1. PtPdSi2 in Pmn21, at 6 GPa: MACE-MPA-0 (machine-learned potential) cell volume per atom 14.5 Å^3/atom
2. ordered Sn<sub>0.75</sub>Ge<sub>0.25</sub>O<sub>2</sub> in C2/m, #12, (001) in-plane biaxial strain of +1%: GGA-PBEsol longest center-to-vertex distance in the Ge coordination polyhedron 1.940 Å, (001) out-of-plane strain -1.222 %
3. K2TaNbO6 in P4/mmm, +2% biaxial strain in the (001) plane, other dimensions held: GGA-PBEsol (remark: without LO-TO splitting) highest-frequency Γ mode without LO–TO splitting 811 cm⁻¹
4. CdHgSTe in P4/mmm: r2SCAN meta-GGA cell volume per atom 24.6 Å^3/atom